1. Sc4Bi3Te (Cmmm): r²SCAN+rVV10 bulk modulus 67 GPa
2. Al8SbAs7 (F-43m): hybrid DFT (HSE06) calculated band gap with spin-orbit coupling 1.51 eV
3. spinel CuRh2Se4: DFT (r2SCAN) net moment 0.0 μB/atom
4. Cu16 Gd15 O48 Sc1 (R3): hybrid DFT (HSE06) volume 11 Å³/atom
5. Ba1 F1 Sb1 Se2 (P-1): r²SCAN+rVV10 calculated band gap 1.4 eV
6. Al1 Y1 (Cmcm): DFT (PBEsol) energy of formation -0.4 eV/atom
7. V2O5 (vanadium pentoxide) (Pnma): r²SCAN+D4 bulk modulus 48 GPa; vs experiment: V2O5 (Pmmn): bulk modulus = 50 GPa
8. Mg3BN3 (P63/mmc), interstitial Cu: r²SCAN, against HSE06's band edges defect's deepest level, from the nearer band edge 0.37 eV
9. PrPt5 (P6/mmm): r²SCAN+rVV10 (remark: 4f moments left out) net moment 0.0 μB/atom
10. KLaCr2O8 (P21/c): r²SCANh energy of formation -2.3 eV/atom
11. SrFe2O(PO4)2 (Pnma): r²SCAN+U calculated band gap 2.4 eV
12. beta-Sr2SiO4 (P21/c), (001) surface, atoms: as cut: G0W0 from r²SCAN, with the vacuum from r²SCAN ionisation energy by G0W0 5.73 eV, electron affinity by G0W0 -1.77 eV
13. YHf2N3 (P-3m1), dilute Mo solute: DFT (r2SCAN) heat of solution of Mo 1.38 eV, heat of solution of Mo at saturation 1.53 eV, change of volume by one atom of Mo -2.4 Å³
14. Be35MoO36 (P3m1): DFT (r2SCAN) bulk modulus 220 GPa
15. CeRhCd (Cmcm): DFT (r2SCAN) energy of formation -0.6 eV/atom
16. Ga9 Ho2 Ru3 (Cmcm), neutral vacant Ga site (Va_Ga): DFT (r2SCAN) (remark: 4f moments left out) change of the net moment by a vacancy 0.00 μB
17. In2 Sr1 (P63/mmc): r²SCAN+rVV10 bulk modulus 42 GPa
18. spinel CdCr2O4 (Fd-3m): DFT (r2SCAN) shear modulus 56 GPa, Young's modulus 152 GPa
19. Sn1 Ta8 (C2/m): DFT (r2SCAN) shear modulus 65 GPa, Young's modulus 175 GPa
20. calcite-type InBO3 (R-3c), temperature: 300: hybrid DFT (HSE06) lattice thermal conductivity in its best direction at 300 K by the Boltzmann equation in HSE06 16.06 W/(m K), mean lattice thermal conductivity with one isotope of each element at 300 K by the Boltzmann equation in HSE06 16.16 W/(m K), share of the heat-carrying phonons' scattering that is by four-phonon collisions at 300 K by the Boltzmann equation in HSE06 4.7 %, free path beyond which half of the heat is carried at 300 K by the Boltzmann equation in HSE06 51.4 nm, lattice thermal conductivity along a at 300 K by the Boltzmann equation in HSE06 15.95 W/(m K), lattice thermal conductivity along b at 300 K by the Boltzmann equation in HSE06 15.95 W/(m K)
21. FePd2Cu (P4/mmm): DFT (r2SCAN) shear modulus 55 GPa, Young's modulus 148 GPa
22. Ga3 Mo3 Nb2 (P63/mcm): DFT (r2SCAN) density 8.90 g/cm³, energy above competing phases 269 meV/atom, cohesive energy 4.82 eV/atom, states at Fermi level 0.58 per eV per atom
23. Li1 O2 Ta1 (P63/mmc): DFT (r2SCAN) bulk modulus 176 GPa
24. trirutile-type magnesium tantalate, neutral vacant O site (Va_O): r²SCAN with the RPA's correction energy of a vacancy of O with the RPA's correction 6.86 eV
25. L21 Ni2TiSn, (210) facet, no spin: DFT (r2SCAN) work function 4.3 eV
26. Mg2 O3 Zn1 (Immm): DFT (r2SCAN) calculated band gap 3.6 eV
27. Ag1 Pd15 Sn4 (P4/mmm): DFT (r2SCAN) energy of formation -0.4 eV/atom
28. Ge1 Ni6 O8 (Fm-3m): r²SCAN+U shear modulus 101 GPa, Young's modulus 257 GPa
29. S1 Sb1 (Pbcn): r²SCAN+D4 net moment 0.0 μB/atom
30. Ge11 Mo1 Ta18 (C2): DFT (r2SCAN) volume 17 Å³/atom
31. Al6 Hf1 Li1 (Fm-3m), (110) facet: DFT (r2SCAN) surface energy 1.2 J/m2
32. Al1 Li1 Mg2 Se4 (I-42m): r²SCAN+U, scaled to measurement energy of Mn²⁺'s emission from r2SCAN+U 2.36 eV